Simulation summary

vdW-DF3-opt2 gives ScSi2 (space group Cmcm) a DOS within ~0.2 eV of EF of 0.389 states/eV per atom.